DFT results

| formula | space group | system | functional | result |
|---|---|---|---|---|
| Mg2ZrTiS6 | R3 | -2% uniaxial strain along [11-20] | HSEsol | calculated lowest direct band-gap energy E_dir 2.213 eV |
| Pb2ZnCl6 | I4/mmm | - | rVV10 | a 4.844 Å; unit cell dimension c 18.71 Å; volumetric mass density 5.239 g cm⁻³; avg. NN distance rNN 2.680 Å |
| Ba2 Hf1 Nb1 O6 | P4/mmm | - | PBE | density of electronic states g(E) within roughly 0.2 eV on either side of the Fermi level 0.223 states/eV per atom |
| Br1 Ge2 I1 P2 Sn2 | - | isolated sheet, -1.5% biaxial strain in its plane | PBE | effective mass of electrons 0.23 mₑ |
| Ag1 Co2 Sn1 | F-43m | - | PBE | calculated band gap Eg 0.00 eV |
| Ge3 N8 Sn3 | Pm | +2.25% biaxial strain in the (001) plane | LDA | calculated lowest direct band-gap energy E_dir 0.715 eV |
| Ca1 O6 Ru2 Sr1 | Amm2 | - | PBEsol | density of electronic states g(E) within roughly 0.2 eV on either side of the Fermi level 0.640 states/eV per atom |
| Sr2OF2 | Cmmm | - | r2SCAN | formation energy per atom -3.48 eV per atom |
| B2 ScCd | Pm-3m | - | r2SCAN | density of electronic states g(E) within roughly 0.2 eV on either side of the Fermi level 0.854 states/eV per atom; mean carrier speed at the Fermi energy 4.105 10⁵ m/s; shear modulus (VRH average) 38.42 GPa; Young's modulus (Voigt–Reuss–Hill average) 98.20 GPa; elastic tensor component C11 97.72 GPa; elastic tensor component C12 61.61 GPa |
| Ge1 O8 Si3 | C2 | -2% biaxial strain in the (100) plane | HSE06@PBE | calculated band gap Eg 6.94 eV |
| Co1 Cu1 La2 Sb4 | P-4m2 | - | revPBE | calculated band gap Eg 0.00 eV |
| Hf2 In1 Li1 O6 | R3 | +1% uniaxial strain along [0001] | PBE0@PBE | calculated band gap Eg 6.50 eV |